Mo3S3Se2Te [P3m1] / GFN1-xTB (tight binding) (remark: doubtful: it relaxed to a cell whose proportions differ from the given one's by over 8%) / lowest Γ-point phonon frequency excluding acoustic modes (imaginary reported as negative) 24.36 cm⁻¹
tetragonal Li<sub>2</sub>AgZn [P4/mmm, No. 123], under 6 GPa pressure / HISS / lowest Γ-point phonon frequency excluding acoustic modes (imaginary reported as negative) 115.0 cm⁻¹
hexagonal MnAl<sub>5</sub> [P-62m, No. 189], +1.5% (0001) biaxial strain, out-of-plane dimension fixed / GGA-PBEsol / lowest Γ-point phonon frequency excluding acoustic modes (imaginary reported as negative) 164.0 cm⁻¹
NbMnRuIr [F-43m] / HSE06 / lowest Γ-point phonon frequency excluding acoustic modes (imaginary reported as negative) 186.6 cm⁻¹